Q: What does r2SCAN give for BaSrRu2O6 (Imm2) (remark: doubtful: it includes the strain energy of another functional's geometry)?
A: The ΔE_f is -2.03 eV atom⁻¹.

Q: What does HSEsol give for Ti5SiN8 (#82)?
A: The computed band gap E_g is 2.11 eV.

Q: What does PBEsol give for Ti3Al (P63/mmc) (-1.5% biaxial strain in the (0001) plane) (remark: without LO-TO splitting)?
A: The ω_max(Γ) is 340 1/cm.

Q: What does SevenNet-0 (machine-learned potential) give for GaInNSb (#31)?
A: The mean atomic volume is 20.7 Å³/atom.